Calculations on GaSc6N7 [Immm, orthorhombic] with WC yield a computed Eg of 0.17 eV.
Calculations on CrRbS2 [R3m, rhombohedral] (-2% biaxial strain in the (10-10) plane) with DFT (LDA) yield a V/N of 19.5 A^3/atom.
Calculations on Ga2Al3As5 [Imm2, orthorhombic] with WC yield a V/N of 23.0 A^3/atom.
With r²SCAN+rVV10, we obtain for La4Pt2Cu3Ag3 [Fmm2] (remark: doubtful: the cell and its end members may not have kept one structure) an alloy formation enthalpy from the Pmm2 parent compounds La2PtCu3 and La2PtAg3 of 17.99 meV/atom.
Calculations on Li2SiSe3 [Imm2, orthorhombic] (on the lattice of Li2GeSe3) with DFT (PBEsol) yield a frequency of the lowest Γ-point optical mode (negative values denote imaginary frequencies) of 51.33 cm^-1.
With HSE12s, we obtain for NbZr2CN [C2, monoclinic] a V/N of 13.9 A^3/atom.
Calculations on CuCa2O2F2 [I4/mmm, tetragonal] with hybrid DFT (HSE06) yield a frequency of the lowest Γ-point optical mode (negative values denote imaginary frequencies) of -115.1 cm^-1.
Calculations on CsK2OBr [P4/mmm, tetragonal] with DFT (PBEsol) yield a computed lowest direct band-gap energy E_dir of 0.414 eV.
Calculations on Sn2Sc [Cmcm, orthorhombic] with HSEsol yield a frequency of the lowest Γ-point optical mode (negative values denote imaginary frequencies) of 62.10 cm^-1.
With DFT (PBEsol), we obtain for AlV3C2 [P63/mmc, hexagonal] a V/N of 10.7 A^3/atom.
With PET-OMat-S (machine-learned potential), we obtain for Sc4GaPS2 [P2/m] a V/N of 18.9 A^3/atom.
Calculations on ZnCa2Si [Amm2, orthorhombic] with hybrid DFT (HSE06) yield a computed Eg of 0.00 eV.
Calculations on HfCaSiO5 [C2/c, monoclinic] with SevenNet-0+D3(BJ) (machine-learned potential) yield a frequency of the lowest Γ-point optical mode (negative values denote imaginary frequencies) of -34.84 cm^-1.
With DFT (PBEsol), we obtain for Sn6STe5 [P-3m1, trigonal] (-1.5% biaxial strain in the (10-10) plane) an energy difference ΔE with respect to the unstrained lattice of 3.177 meV/atom and a mean in-plane stress (negative in compression) of -1.154 GPa.
Calculations on TiZn3 [P63/mmc] with DFT (PBEsol) yield a mean density of states in a window of roughly ±0.2 eV centred on EF of 0.496 states/eV per atom.
Calculations on NaCaP [P4/nmm] with rMGGAC (remark: doubtful) yield a directionally averaged hole effective mass (harmonic mean) of 0.571 m0.
Calculations on Mo2W3C5 [P-6m2, hexagonal] with DFT (LDA) yield a mean density of states in a window of roughly ±0.2 eV centred on EF of 0.183 states/eV per atom.
With MACE-MPA-0 (machine-learned potential), we obtain for V2CSi [Pmn21, orthorhombic] a V/N of 11.6 A^3/atom.
With r²SCAN+D3(BJ), we obtain for HfZrTiTeSe5 [P1] (on the lattice of HfZrTiTeS5) a computed Eg of 0.00 eV.
With hybrid DFT (HSE06), we obtain for C15b Laves phase SnCu4Mg (-2% biaxial strain in the (001) plane) a V/N of 14.3 A^3/atom.
Calculations on Ag4CaP2 [Cmmm, orthorhombic] (at 10 GPa) with MACE-MPA-0 (machine-learned potential) yield a frequency of the lowest Γ-point optical mode (negative values denote imaginary frequencies) of 83.71 cm^-1.
Calculations on Ba2AlTaO6 (barium aluminum tantalate) [Fm-3m, cubic] (+1.5% uniaxial strain along [001]) with hybrid DFT (HSE06) yield a computed Eg of 4.71 eV.
Calculations on Mn2La2O3Te2 [I4/mmm, tetragonal] (-2.4% biaxial strain in the (100) plane, other dimensions held) with LDA+U yield a computed lowest direct band-gap energy E_dir of 1.416 eV.
Calculations on Bi2ScS4Br [C2/m, monoclinic] with BEEF-vdW yield a transverse elastic wave velocity in the polycrystal of 1.869 km/s and an elastic Debye temperature θD of 206.5 K.